First-principles data

At the DFT-LDA level, TiNi2Ga (P4/mmm, No. 123) (under biaxial strain of -0.8% in the (001) plane) shows a theoretical band gap of 0.00 eV. At the PET-OMat-S (machine-learned potential) level, LuHBrI (P-3m1, No. 164) (ordering with P-3m1 symmetry, 15% of pairs unlike) (remark: doubtful: it includes the strain energy of another functional's geometry) shows a relative energy taking the P-3m1 atomic ordering with 10% unlike-species pairs as zero of 3.022 meV per atom.